Computed values

Crystal & System & Theory & Remark & Result \\
\hline
bond-breaking step RhH(CO)4* → Rh(CO)4* + hydrogen adatom on rhodium (111) with a preadsorbed CO density of 6.0 nm⁻² & 1.01 nm² cell & harmonic transition-state theory on optB88-vdW//rev-vdW-DF2 & the same calculation in rev-vdW-DF2 missed its lab check on clean surfaces' barriers; the layer rearranges into a higher form than its reference, and a lower one may exist; any barrier to entering the layer is left out & base-10 logarithm of the reaction probability per incident gas molecule at 300 °C, if not blocked by the layer 0.0 \\
α-quartz SiO2 & Cd replacing Si, charge -1, spin 1/2, about C1 symmetry, nucleus: O with 2 Si at 1.60 to 1.62 Å, 2.55 Å from the atom with the most spin & HSE06 & - & principal component of A(¹⁷O) with the smallest absolute value 6.32 MHz; intermediate-magnitude principal value of the ¹⁷O hyperfine tensor 6.33 MHz; ¹⁷O A-tensor eigenvalue of largest magnitude -24.6 MHz; core spin-polarisation contribution to A_iso(¹⁷O) 8.32 MHz \\
B1-phase AlN with B occupying 16.7% and Lu occupying 16.7% of cation sites & stress-free, one quasi-random Al32B8Lu8N48 cell & HSE06 on r2SCAN+rVV10 geometries & this method missed its lab check & calculated E_gap (counting any defect levels) 3.69 eV \\
aqueous oxidation of the Ge-Ge bond of Ge(OGeH3)2(GeH3)-GeH3 (a cluster model of germanium under its native oxide) by H2O2 & 3 further explicit waters, etchant at 1 mol/L, multistep oxidation & r2SCAN-D4/SMD//B3LYP-D4 & this method missed its lab check; in ωB97M-V/SMD it lies below a neighboring minimum, so is no barrier from that side & free energy of activation from the separated reactants to the first transition state at 25 °C (Ge–O bond formation with 2 hydrogen transfers) 62.4 kJ mol⁻¹ \\
amorphous In-Zn oxide (In:Zn = 1:2) & O atom (bonded to 4 Zn; 3.30 Å from the defect) at an O vacancy (charge +2; the missing O was bonded to 1 In and 3 Zn; nearest metals Zn at 1.8 Å, In at 2.5 Å, Zn at 2.5 Å, Zn at 2.6 Å and In at 3.3 Å) & LAK on r2SCAN geometries & such values missed their lab check; a learned potential made the glass; includes a lasting rearrangement of the glass; the sign means little, as η is near 1 & ¹⁷O quadrupolar coupling constant C_Q 1.78 MHz \\
BCl3 on the GaN(0001) surface with three Cl atoms per four top-layer Ga & coverage 0.95 per nm², intact & r2SCAN+rVV10 & not checked against measurements; distant slab atoms move, so it may depend on the cell's size; the slab has an unscreened polarization field & adsorption energy E_ads (negative = exothermic) -0.31 eV \\
near-interface V_O–H complex for HfO2/SiO2 on Si(001) in model 2 & 0.8 Å into the amorphous SiO2 from interface 1, the upper (001) face of Si against SiO2 & TASK & one site in one model; shallow levels aren't counted; the passivant doesn't stay bonded at the defect; its depth differs with its charge & thermodynamically stable charge state with the Fermi level at the Si valence band maximum 1 e; most stable charge state for a Fermi level at the Si conduction-band edge -1 e \\
short-circuited asymmetric capacitor of tetragonal BaTiO3 (001) (P4mm) on SrRuO3(001) with SrO termination, topped by Al(001) & 17 cation planes thick, ending in TiO2, cubic perovskite SrRuO3 and fcc Al strained to fit the film, abrupt single-domain model, polarized away from the top interface, reached by spontaneous reversal from the opposite polarity & PBEsol with a finer k-mesh on r2SCAN+rVV10 geometries & the same calculation in HSE06 missed its lab check; an electrode reconstructed; carriers spilled into the film in r2SCAN+rVV10, so barriers and fields reflect a pinned band edge, not the interface & electron barrier height for polarization directed away from the interface -0.26 eV; electron injection barrier at the electrode to which the polarization points 0.11 eV; p-type SBH (polarization away from the interface) 2.10 eV; hole Schottky barrier height with polarization pointing toward the interface 1.72 eV \\
YAG (Y3Al5O12) & Ni interstitial & DD-RSH-CAM & a lower state may be missing; a further charge may be stable; the carriers may be the host's own; a charge may not be stable; this method missed its lab check & maximum stable charge state, q_max 4 e \\
amorphous Ga-Zn oxide (Ga:Zn = 1:5) & O atom (bonded to 1 Ga and 3 Zn; 3.00 Å from the defect) at an O vacancy (charge 0; the missing O was bonded to 2 Ga and 1 Zn; nearest metals Ga at 1.3 Å, Ga at 1.5 Å, Zn at 2.6 Å, Zn at 3.1 Å and Zn at 3.1 Å) & HSE06 on r2SCAN geometries & such values missed their lab check; a learned potential made the glass & ¹⁷O quadrupolar coupling constant C_Q 1.38 MHz \\
O vacancy filled by one H in amorphous In-Ga-Zn oxide, In:Ga:Zn atomic ratio 2:1:3 & mean over sites & HSE06 + transition-state theory with r2SCAN prefactors & a learned potential made the glass; not checked against measurements; in r2SCAN it would probably ionise first at some sites & log10 of the jump rate in Hz at 400 °C, lowest-barrier H hop between metal neighbours, charge state +1 0.1 \\
diamond(100)-(2×1), with one H on each dimer atom, after adsorbing 15.8 O per nm² & reaction O(g) → O(surface), 1.01 nm² cell & rev-vdW-DF2//r2SCAN+rVV10 & r2SCAN+rVV10 missed its lab check on metals & average reaction energy from zero to this coverage -4.76 eV \\